First-principles data

Crystal	Space group	Case	Functional	Result	measured
CuAu-I ordered InGaAs<sub>2</sub>	-	(112) slab	r2SCAN+rVV10	ionization potential (IP) 5.13 eV	-
Sb<sub>4</sub>Te	C2/m, monoclinic	-	r2SCAN+D4	net magnetization 0.00 μB per atom	-
Ti<sub>5</sub>Fe<sub>2</sub>Ru<sub>8</sub>Sn<sub>2</sub>Si<sub>3</sub>	I4/mmm, tetragonal	(001) slab	r2SCAN+rVV10	surface energy 2.20 J m-2	-
8H-SiC	-	-	DFT-r2SCAN	DOS effective mass of electrons m<sub>de</sub> 0.84 mₑ; density of states effective mass of holes m<sub>dh</sub> 2.09 mₑ; smallest splitting between the lowest and next conduction bands near the conduction band minimum 0.16 eV; electron effective mass in the lightest direction 0.35 mₑ; heaviest principal electron mass 0.42 mₑ; energy of the lowest opposite-spin conduction state above the conduction band minimum 0.00 eV	SiC (phase not stated): electron mass = 0.6 m_e